Calculated properties

aqueous conversion of [Mn(C2H4NO2)(OH)(H2O)3] (distorted octahedral, sextet, ligand bound by 1 amine N and 1 carboxyl O) to [Mn(C2H4NO2)(OH)(H2O)] (tetrahedral, sextet, ligand bound by 1 amine N and 1 carboxyl O), balanced by liquid water; ligand, in any protonation state: glycinate
functional: PBE0-D3(BJ)/SMD//B3LYP-D4 with no outer waters
remark: not checked against measurements
ΔG° at 25 °C: -3.7 kJ mol⁻¹

elementary step AlH₃Cl* + NiCl* → AlH₂Cl* + NiHCl* on Al-terminated Ni₂Al₃(10-11)
functional: optB88-vdW//rev-vdW-DF2
remark: the same calculation in rev-vdW-DF2 missed its lab check
activation energy Ea (reference: reactants adsorbed separately): 0.60 eV

an O vacancy near the interface of amorphous HfO2 on monolayer WSe2, 6.3 Å into the amorphous HfO2 from interface 1, total charge 0, reaction: among the atoms of the O vacancy + H2, a step that breaks Hf-O, Hf-O, Hf-O and Hf-H and forms Hf-H and Hf-O
functional: RPBE
remark: one path at one site in one model; the start was held apart, and is no minimum; the H2 is bound to the site; the start differs between HSE06 and r2SCAN; not checked against measurements
reaction energy: -1.48 eV

(100) silicon with a 2×1 dimer reconstruction and every dimer atom singly F-terminated, etch step F2(g) → F (on a further Si) + F (on the site's own Si), with the surface's Si-Si (the named bond) parted (the first reaction of F2 near the Si-Si back bond of (*O)(*Si)(*SiF)SiF; O inserted in one of its back bonds), simulation cell of 1.18 nm²
functional: r2SCAN+rVV10
shift in the cell's outward dipole moment in the adsorbed-product state, referenced to the surface before the step: -0.01 e Å

CF4 adsorbed on fluorinated rutile TiO2(110), with 5.2 terminal F and 5.2 bridging F per nm², coverage 0.87 per nm², intact
functional: HSE06-D3//r2SCAN+rVV10
remark: not checked against measurements; depends on the slab's thickness; the surface is metastable, as it has a lower form
E_slab+ads − E_slab − E_ads,free: -0.16 eV

amorphous InGaZnO_x (In/Ga/Zn molar ratio 2/1/3), O atom (bonded to 1 In and 3 Zn at 1.89 to 2.11 Å), undefected host, quenched structure no. 4
functional: HSE06 on r2SCAN geometries
remark: such values missed their lab check; a learned potential made the glass
nuclear quadrupole coupling constant C_Q of ¹⁷O: 2.37 MHz

gaseous Cr(CO)5(PF3), name: pentacarbonyl(trifluorophosphine)chromium
functional: binary-encounter-Bethe (BEB) theory on G0W0 levels//ωB97X-D3(BJ)
remark: not checked against measurements
k_ion (Maxwellian electrons, kBT = 2 eV): 5.1e-16 m³/s
k_ion (Maxwellian electrons, kBT = 3 eV): 3.5e-15 m³/s
k_ion (Maxwellian electrons, kBT = 5 eV): 2.2e-14 m³/s
k_ion (Maxwellian electrons, kBT = 10 eV): 1.3e-13 m³/s

α-quartz O₂Si in P3₂21, No. 154, Hf-S pair (HfSi–SO), charge +3, spin 1/2, about C1 symmetry, nucleus: Si with 3 O at 1.59 Å and 1 S at 2.34 Å, 2.34 Å from the atom with the most spin
functional: DD-PBE0 on HSE06 geometries
atomic spin population (Voronoi partitioning): -0.002 electrons

adsorbate-free Mo(110), N atom (bonded to 2 H and C, and to Mo of the surface; donating an H bond to O) of intact adsorbed (3-aminopropyl)triethoxysilane, areal coverage of 0.65 per square nanometer
functional: RPBE ΔSCF on r2SCAN+rVV10 geometries
remark: its lab check passed, but had no case like this
N 1s binding energy (referenced to the Fermi level, calibrated to one measured line): 400.12 eV

O_i defect in amorphous Ga-Zn oxide, cation ratio Ga:Zn = 5:1
functional: HISS
remark: a learned potential made the glass; not checked against measurements; a lower hop is often missed
standard deviation over sites of the lowest single-hop barrier (charge -2, the spare oxide ion moves on): 0.42 eV

Rh(C₂H₄)₂(O2C5H7) adsorbed on NH-precovered Rh(111) at 5.7 NH nm⁻², 1.57 nm² cell, acac: acetylacetonate
functional: optB88-vdW//rev-vdW-DF2
remark: the same calculation in rev-vdW-DF2 missed its lab check on clean surfaces; it may split as it lands; it binds differently on the clean surface
weakening of adsorption relative to the clean surface (positive if weaker): 1.06 eV

zinc-blende SiGe in F-43m, B on Si's site next to a vacancy of Si, an ordered alloy, net spin 0 μB at charge +1 and 1 μB at charge 0
functional: DD-r2SCAN
remark: the same atoms are lower as another defect
charge-state transition level (1+/0) referenced to the VBM: 0.10 eV
charge-state transition level (1+/0) under the CBM: 1.00 eV

adsorbate-free Pt(111), Cl atom (bonded to Hf) of intact adsorbed HfCl4, areal coverage of 0.94 per square nanometer
functional: r2SCAN ΔSCF on r2SCAN+rVV10 geometries
remark: not checked against measurements
Cl 2p3/2 BE shift, initial-state part (adsorbate-free surface WF added, reference: Cl bonded to Hf in gas-phase HfCl₄): -0.42 eV

m-HfO₂, Bi atom occupying a Hf lattice site (BiHf), charge 0, spin 1/2, about C1 symmetry, nucleus: O with 2 Hf at 2.03 to 2.11 Å and 1 Bi at 2.13 Å, 2.13 Å from the atom with the most spin
functional: DD-PBE0 on HSE06 geometries
remark: this charge is never the stable one
isotropic ¹⁷O hyperfine constant A_iso: -46.7 MHz
¹⁷O dipolar hyperfine coupling T (A∥ = a_iso + 2T): -18.3 MHz
oxygen-17 quadrupole coupling constant (QCC): -4.01 MHz
atomic spin population (Voronoi partitioning): 0.107 electrons

hydroxylated monoclinic ZrO2(-111), with 4.5 bridging OH per nm², F atom (bonded to Si; accepting an H bond from O) of intact adsorbed SiF4, coverage 0.75 per nm²
functional: HSE06 ΔSCF on r2SCAN+rVV10 geometries
remark: not checked against measurements; a bond of the surface opens
F 1s core-electron binding energy shift (ΔCEBE) relative to F bound to Si in an isolated SiF₄ molecule: -4.58 eV

an O vacancy with 2 La in place of 2 Hf beside it near the interface of amorphous HfO2 on amorphous SiO2, 1.2 Å into the amorphous HfO2 from interface 1
functional: HISS
remark: one site in one model; a nearby site is lower; a lower state of another sort isn't counted; the same calculation in HSE06 missed its lab check
trap energy ET − EV for the 0/-1 transition, with respect to the a-HfO₂ valence band: 4.43 eV

corundum (Al₂O₃), Hf-vacancy pair (HfAl–VAl), charge +1, spin 3/2, about C1 symmetry, nucleus: O with 4 Al at 1.88 to 2.05 Å, 5.12 Å from the atom with the most spin
functional: PBEsol on HSE06 geometries
remark: the ground state is unsure
isotropic ¹⁷O hyperfine constant A_iso: -6.83 MHz
¹⁷O dipolar hyperfine coupling T (A∥ = a_iso + 2T): -11.8 MHz
oxygen-17 quadrupole coupling constant (QCC): -1.73 MHz
atomic spin population (Voronoi partitioning): 0.217 electrons

V_O with added N near the a-HfO₂/a-In₃GaZn₂O₈ interface, 0.5 Å into the a-In₃GaZn₂O₈ from interface 2
functional: HISS
remark: one site in one model; includes a wider rearrangement of the stack; the same calculation in HSE06 missed its lab check
trap energy ET − EV for the +4/+1 transition, with respect to the a-In₃GaZn₂O₈ valence band: 1.84 eV

gaseous Mo(MeCp)2, name: bis(methylcyclopentadienyl)molybdenum
functional: G0W0@ωB97X-D3(BJ)//ωB97X-D3(BJ)
remark: not checked against measurements
binding energy of occupied level 13, counted from the highest, with levels of like energy grouped: 13.1 eV
binding energy of occupied level 14, counted from the highest, with levels of like energy grouped: 13.2 eV
binding energy of occupied level 15, counted from the highest, with levels of like energy grouped: 13.4 eV
binding energy of occupied level 16, counted from the highest, with levels of like energy grouped: 13.6 eV
binding energy of occupied level 17, counted from the highest, with levels of like energy grouped: 14.5 eV
binding energy of occupied level 18, counted from the highest, with levels of like energy grouped: 14.5 eV

Ru(Me-amd)2(CO)2 adsorbed on Al-terminated RuAl(100) precovered with 1.9 CH3CH(CH2)CH3 per nm², 1.61 nm² cell, Me-amd: N,N'-dimethylacetamidinate
functional: rev-vdW-DF2
max. C-C bond length (adsorbate): 1.51 angstrom
maximum Ru-C bond length within the adsorbate: 1.99 angstrom
maximum C-O bond length within the adsorbate: 1.28 angstrom

yttrium-doped HfO₂ in the polar Pca2_1 phase, Y on 6.25% of cation sites with compensating V_O on 1.56% of O sites, (111) film, +1% biaxial strain, Hf₃₀Y₂O₆₃ SQS cell, homogeneous polarization switching with polar and spacer layers interchanged
functional: HSE06 on r2SCAN+rVV10 geometries
remark: not checked against measurements; may be too low, as this method's own top may lie elsewhere; another path to the same state is lower
ferroelectric switching barrier: 59.9 meV per formula unit

CSi in P6₃mc, No. 186, chlorine on the carbon sublattice at the C core of a basal 90° Shockley partial, 4H polytype, Burgers vector 1/3⟨1-100⟩, line along ⟨11-20⟩, glide plane (0001), core structure: glide set, with the double-period reconstruction, one defect per 12.3 Å of line
functional: dielectric-dependent r2SCAN hybrid on r2SCAN geometries
remark: the same calculation in r2SCAN missed its lab check in Si
defect–dislocation binding energy at midgap EF, q = +1 at the core and q = +3 in the bulk, positive for attraction: 2.96 eV

near-interface C_O plus H in an a-SiO₂/a-InGaZnO₄ stack, 1.2 Å into the a-SiO₂ from interface 1
functional: HSE06
remark: one site in one model; a nearby site is lower; a lower state of another sort isn't counted; includes a wider rearrangement of the stack; the passivant doesn't stay bonded at the defect; not checked against measurements
binding energy with respect to atomic H (positive = exothermic binding), q = +3 → +3: 4.11 eV

saddle-point geometry for N migrating into the ferromagnetic Ni(111) surface, 4.2 nitrogen adatoms per square nanometer (2 per cell), all left on the surface but the most weakly bound, which is between its best surface site and its best buried site no deeper than 2.15 Å
functional: rev-vdW-DF2
remark: the saddle leads to a state with another adatom moved
largest atomic displacement in the host lattice caused by all the cell's nitrogen atoms together: 0.98 angstrom
N-induced host strain energy (supercell total for all N atoms): 1.71 eV

H-passivated Ge(110) slab, one H per top Ge atom, with 4.4 H per square nanometre adsorbed on it, surface area of 1.36 nm² per cell
functional: r2SCAN+rVV10
remark: a rebuilt layer, which a real surface needn't reach; this method missed its lab check on level shifts
vacuum level shift relative to the unmodified surface, referenced to the electrostatic potential deep in the slab: 0.02 eV

amorphous InGaZnO_x (In/Ga/Zn molar ratio 2/3/1), O atom (neighbours Zn at 1.89 Å (which has 4 O), In at 2.04 Å (4 O), In at 2.20 Å (6 O)), pristine structure from quench run 3, 1 eV line broadening, absolute energy scale set by the measured peak of ZnO
functional: r2SCAN with half a core hole
remark: such values missed their lab check; a learned potential made the glass
leading-edge position of the O K-edge XAS at σ_abs = 0.25 Mb: 530.44 eV
normalized first moment of the O K-edge XAS spectrum over 528–548 eV: 538.58 eV
O K-edge XAS peak position (1st of 3 peaks): 532.4 eV
E_peak (O K-edge XAS, 2nd of 3 peaks): 536.6 eV
energy of the 3rd of 3 peaks in the O K-edge XAS spectrum: 542.2 eV

reaction SiH(SiH₃)₂-SiH₃ + OH⁻ (Si-Si cleavage, aqueous, Si cluster model), 3 extra explicit H2O, [etchant] = 1 M, associative pathway
functional: ωB97M-V/SMD//B3LYP-D4
remark: this method missed its lab check
activation free energy at 25 °C (largest rise from the reactants or any earlier minimum): 56.9 kJ mol⁻¹
log10 of the Eyring rate constant per bond (s⁻¹) at 25 °C and 1 M etchant: 2.8
log10 of the dilute-limit bimolecular TST rate constant per bond in M⁻¹ s⁻¹ at 25 °C: 2.8

amorphous InGaZnO_x (In/Ga/Zn molar ratio 2/1/2), Zn atom (bonded to 4 O at 1.88 to 2.04 Å), undefected host, quenched structure no. 5
functional: r²SCAN
remark: such values missed their lab check; a learned potential made the glass
⁶⁷Zn C_Q: 32.9 MHz
electric field gradient asymmetry parameter: 0.55

aqueous conversion of [Mn(C6H5O7)(H2O)3] (octahedral, quintet, ligand bound by 1 alcohol O and 2 carboxyl O, protonated at carboxyl O) to [Mn(C6H5O7)(H2O)2] (square pyramidal, quintet, ligand bound by 1 alcohol O and 2 carboxyl O, protonated at carboxyl O), balanced by liquid water; ligand, in any protonation state: citrate
functional: PBE0-D3(BJ)/SMD//B3LYP-D4 with no outer waters
remark: not checked against measurements
ΔG° at 25 °C: 12.7 kJ mol⁻¹

NiSi in Pnma, No. 62, substitutional-interstitial As-H pair (As on the Si site), MnP structure, 96-atom host supercell
functional: RPBE on rescaled r2SCAN geometries
remark: not checked against measurements
maximum binding energy among the configurations examined (attraction positive): -0.003 eV

BaF₂ in Fm-3m, No. 225, cubic fluorite phase, [110] tensile loading, zero lateral and shear stresses
functional: r²SCAN
true stress at 15% tensile strain: 7.86 GPa

Cl_i defect in amorphous In-Ga oxide, cation ratio In:Ga = 1:1, Fermi level at the conduction band edge, relative to ½Cl₂
functional: HSE06
remark: a learned potential made the glass; not checked against measurements
σ of the defect formation energy E^f over all sampled sites for q = -1: 0.30 eV